At the r2SCAN level, a neutral Ti interstitial in MnTiF6 [R-3] (32-atom cell) shows a M_tot per cell of 24 Bohr magnetons and a maximum site-projected spin moment of 4.400 Bohr magnetons.